First-principles data

[PBEsol] tetragonal BaAgSn(100) surface (P4/nmm), 7.3 Å film: vacuum work function = 2.9 eV